Calculated properties

## pyridine adsorbed on α-quartz SiO2(10-10) with 7.6 vicinal silanols per nm², coverage 0.76 per nm², intact
r2SCAN+rVV10 results
surface deformation energy: 0.32 eV
adsorbate preparation energy: 0.02 eV
interaction energy (E_int) of the distorted fragments, adsorbate and surface: -1.17 eV
nonlocal dispersion component of E_ads: -0.25 eV